SiO2(101) surface (α-cristobalite) bearing 4.9 OH/nm² as single silanols, reaction O-AlMe2* + N2H4 → O-AlMe(NHNH2)* + CH4 (co-reactant's ligand exchange; following O-H* + AlMe3 → O-AlMe2* + CH4; the grafted Al is bonded to one O and one OH of the surface), 1.63 nm² cell
functional: transition-state theory on r2SCAN+rVV10
remark: this method missed its lab check on barriers
log10(k/s⁻¹) from the adsorbed state at 100 °C: 2.4
log10(k/s⁻¹) from the adsorbed state at 200 °C: 4.4
log10(k/s⁻¹) from the adsorbed state at 300 °C: 5.7
log10(k/s⁻¹) from the adsorbed state at 400 °C: 6.6

H-covered Si(110), reaction H* + H* → H2(g) (recombinative desorption) at two top atoms that surface each other across a trough (Si-H and Ge-H), 1.25 nm² cell
functional: transition-state theory on rev-vdW-DF2//r2SCAN+rVV10
remark: r2SCAN+rVV10 missed its lab check on barriers
lg(k/s⁻¹) at 400 °C: -0.2
lg(k/s⁻¹) at 600 °C: 3.2
lg(k/s⁻¹) at 800 °C: 5.4
lg(k/s⁻¹) at 1000 °C: 6.8

H-capped Si(110) surface, one H per top-layer Si atom, reaction Si-H* + MoO2Cl2 → Si-MoO2Cl* + HCl (ligand exchange on a hydrogen-ended surface), 1.25 nm² cell
functional: transition-state theory on HSE06-D3(BJ)//r2SCAN+rVV10 with a ωB97M-V cluster correction
remark: not checked against measurements
log10(k/s⁻¹) from the adsorbed state at 300 °C: -3.6
log10(k/s⁻¹) from the adsorbed state at 400 °C: -1.2

hydrogen-terminated Ge(001)-2×1 surface, in-plane strain −1.5% (positive = tensile), reaction H* + H* → H2(g) (recombinative desorption; both atoms leave one Ge atom) with both atoms from the first of two neighbouring top atoms that aren't dimerised (GeH-H and GeH-H), 2.48 nm² cell
functional: transition-state theory on ωB97M-V//r2SCAN+rVV10 with a CCSD(T) cluster correction
remark: r2SCAN+rVV10 missed its lab check on barriers
lg(k/s⁻¹) at 300 °C: -1.8
lg(k/s⁻¹) at 400 °C: 0.5
lg(k/s⁻¹) at 500 °C: 2.2

aminated monoclinic-phase HfO2(001) whose surface holds 3.8 bridging NH2 and 3.8 bridging OH per nm², etch step *Hf + *NH2 + HF(g) + NH3(g) → *Hf-F + NH3(g) + NH3(g) (HF turning NH2 into NH3, with NH3 as the proton's relay), 1.06 nm² cell
functional: transition-state theory on r2SCAN+rVV10
remark: not checked against measurements; a lower path may exist; the products lie above the transition state; the surface is metastable, as it has a lower form
log10(k/s⁻¹) from the adsorbed state at 25 °C: 10.9
log10(k/s⁻¹) from the adsorbed state at 250 °C: 11.6
log10(k/s⁻¹) from the adsorbed state at 600 °C: 11.9

Si(001) 2×1 surface, H-terminated away from the reaction site, with one Sn atom in the nearest top-layer site of the same kind not bonded to the reaction site, reaction SiH2Cl2(g) → SiH2Cl* + Cl* (dissociative adsorption) at the two atoms of one dimer (bare Si and bare Si), 2.36 nm² cell
functional: transition-state theory on r2SCAN+rVV10
remark: this method missed its lab check on barriers
log10(k/s⁻¹) from the adsorbed state at 800 °C: 11.6
log10(k/s⁻¹) from the adsorbed state at 1000 °C: 11.6

hydroxylated hexagonal La2O3(0001), with 10.0 OH per nm², reaction O-H* + O-Hf(NEtMe)3* → (O)2Hf(NEtMe)2* + HNEtMe (later ligand exchange; following O-H* + Hf(NEtMe)4 → O-Hf(NEtMe)3* + HNEtMe; the grafted Hf is bonded to one O and one OH of the surface), 1.20 nm² cell
functional: transition-state theory on rev-vdW-DF2//r2SCAN+rVV10
remark: r2SCAN+rVV10 missed its lab check on barriers
lg(k/s⁻¹) at 100 °C: 10.1
lg(k/s⁻¹) at 200 °C: 10.7
lg(k/s⁻¹) at 300 °C: 11.1
lg(k/s⁻¹) at 400 °C: 11.3

β-Si3N4(0001) surface with 6.0 NH2/nm² and 6.0 NH/nm², reaction N-SiCl3* + NH3 → N-SiCl2(NH2)* + HCl (co-reactant's ligand exchange; following N-H* + SiCl4 → N-SiCl3* + HCl; the grafted Si is bonded to one NH of the surface), 1.50 nm² cell
functional: transition-state theory on ωB97M-V//r2SCAN+rVV10
remark: r2SCAN+rVV10 missed its lab check on barriers; the products lie above the transition state
log10(k/s⁻¹) from the adsorbed state at 300 °C: 8.5

hydroxylated (010) surface of β-Ga2O3 with terminal and bridging OH densities of 5.8 and 5.8 nm⁻², respectively, reaction O-H* + TiCl4 → O-TiCl3* + HCl (first ligand exchange), 1.37 nm² cell
functional: transition-state theory on r2SCAN+rVV10
remark: this method missed its lab check on barriers; other bonds change too; the products lie above the transition state
log10 of the rate constant in s⁻¹ from an intermediate at 100 °C: 5.7
log10 of the rate constant in s⁻¹ from an intermediate at 200 °C: 7.1
log10 of the rate constant in s⁻¹ from an intermediate at 300 °C: 8.1
log10 of the rate constant in s⁻¹ from an intermediate at 400 °C: 8.7

Si(001)-(2×1) with spectator H adatoms and a single C atom buried directly below the reaction site, reaction Si2H6(g) → SiH3* + SiH3* (dissociative adsorption) at the two atoms of one dimer (bare Si and bare Si), 2.36 nm² cell
functional: transition-state theory on HSE06-D3(BJ)//r2SCAN+rVV10 with a ωB97M-V cluster correction
remark: r2SCAN+rVV10 missed its lab check on barriers; a lower path may exist
log10(k/s⁻¹) from the adsorbed state at 800 °C: 9.4
log10(k/s⁻¹) from the adsorbed state at 1000 °C: 9.9

Cl-covered Ru(0001) (4.0 Cl atoms per nm² on the terrace), etch step *RuO2Cl + *Cl → RuO2Cl2(g) (the Ru is an adatom, and takes Cl from the terrace), 1.01 nm² cell
functional: transition-state theory on RPBE//r2SCAN+rVV10
remark: not checked against measurements; a higher saddle may lie on the way; the products lie above the transition state
log10[k(25 °C)/s⁻¹] for crossing the barrier: 2.0
log10[k(250 °C)/s⁻¹] for crossing the barrier: 6.7
log10[k(600 °C)/s⁻¹] for crossing the barrier: 9.3

H-passivated Si(001)-(2×1) with one As atom immediately below the reaction site, reaction H* + H* → H2(g) (recombinative desorption) at neighbouring atoms of two dimers in one row (Si-H and Si-H), 2.36 nm² cell
functional: transition-state theory on rev-vdW-DF2//r2SCAN+rVV10
remark: r2SCAN+rVV10 missed its lab check on barriers
lg(k/s⁻¹) at 400 °C: 2.8
lg(k/s⁻¹) at 600 °C: 5.2
lg(k/s⁻¹) at 800 °C: 6.8
lg(k/s⁻¹) at 1000 °C: 7.8

AlF3/α-AlF3(01-12) with one AlF3 unit added, ligand transfer F* + AlCl(CH3)2 → Cl* + AlF(CH3)2, which hands Cl to the added Al atom (originally bonded to 5 F), 1.92 nm² cell
functional: transition-state theory on rev-vdW-DF2//r2SCAN+rVV10
remark: r2SCAN+rVV10 missed its lab check on barriers; a higher saddle may lie on the way; a more strongly bound state lies off this path; the barrier may be largely the molecule's release from another site; the products lie above the transition state
log10(k/s⁻¹) from the adsorbed state at 150 °C: -5.4
log10(k/s⁻¹) from the adsorbed state at 250 °C: -1.7
log10(k/s⁻¹) from the adsorbed state at 350 °C: 0.9

H-covered Si0.75Ge0.25(001)-(2×1) under −1.0% epitaxial strain, commensurate with Si, reaction H* + H* → H2(g) (recombinative desorption) at neighbouring atoms of two dimers in one row (Si-H and Si-H), 2.36 nm² cell
functional: transition-state theory on rev-vdW-DF2//r2SCAN+rVV10
remark: r2SCAN+rVV10 missed its lab check on barriers; one random arrangement of the alloy
lg(k/s⁻¹) at 400 °C: -1.2
lg(k/s⁻¹) at 600 °C: 2.4
lg(k/s⁻¹) at 800 °C: 4.6
lg(k/s⁻¹) at 1000 °C: 6.2

bare AlAs(110), reaction Sn (adatom) + Al (top layer) → Sn (top layer) + Al (adatom) (an adatom's exchange into the top layer), 1.36 nm² cell
functional: transition-state theory on RPBE//r2SCAN+rVV10
remark: not checked against measurements; a structure isn't fully relaxed
lg(k/s⁻¹) at 400 °C: 2.5
lg(k/s⁻¹) at 550 °C: 4.4
lg(k/s⁻¹) at 700 °C: 5.7

amorphous InGaZnO4 with 6.9 OH per nm², reaction O-H* + O-Si(SiCl3)Cl2* → (O)2Si(SiCl3)Cl* + HCl (later ligand exchange; following O-H* + Si2Cl6 → O-Si(SiCl3)Cl2* + HCl; the grafted Si is bonded to one O of the surface; SiCl3 = trichlorosilyl), 1.16 nm² cell
functional: transition-state theory on HSE06-D3(BJ)//r2SCAN+rVV10
remark: r2SCAN+rVV10 missed its lab check on barriers; may be largely strain; one patch of a glass that a learned potential made
lg(k/s⁻¹) at 100 °C: 7.7
lg(k/s⁻¹) at 200 °C: 8.7
lg(k/s⁻¹) at 300 °C: 9.4
lg(k/s⁻¹) at 400 °C: 9.9